Q: What does RPBE give for the (001) facet of Mn4FeGa (space group C2/m) (remark: on the Mn side of (001), next to Fe and Mn, at a higher saddle than the lowest, with the bond at 1.79 Å)?
A: The DFT-RPBE transition state energy for dissociative chemisorption of N2 is 0.627 eV.

Q: What does RPBE give for the (110) facet of B2 ScZn (space group Pm-3m) (remark: on (110), next to Sc and Zn, at a higher saddle than the lowest, with the bond at 1.98 Å)?
A: The DFT-RPBE transition state energy for dissociative chemisorption of N2 is 0.161 eV.